free-standing (100) nanosheet of β-Ga₂O₃ (C2/m) containing 6 layers of cations, indexed on a 12.2 × 3.0 × 5.8 Å cell, 2×1 cell, bare, doped with 1 Sn for Ga and 1 N for O per 35 Å² cell, dopants in the middle layers; r²SCAN+rVV10 (remark: not checked against measurements); mean effective coordination number (ECoN) of Sn: 5.9; average nearest-neighbor bond length of Sn: 2.068 Å; mean QTAIM charge of Sn: 2.50 e; ⟨N_cat⟩ of N: 4; average nearest-neighbor bond length of N: 1.970 Å; mean QTAIM charge of N: -1.59 e